DFT results

Compound & Symmetry & Case & Method & Remark & Result \\
\hline
Si2GeO6 & C222 & -2% biaxial strain in the (010) plane & PBE+D3(BJ) & doubtful & reciprocal of the direction-averaged inverse hole effective mass 2.838 m0 \\
Co$_{4}$YCeSi$_{4}$ & C2/m, no. 12 & - & LDA & - & unit-cell parameter a 10.36 Å; cell length b 3.838 Å; lattice constant c 7.666 Å; density 6.770 g/cm3; average nearest-neighbour interatomic distance 2.385 Å; β angle of the conventional unit cell 111.8 degrees \\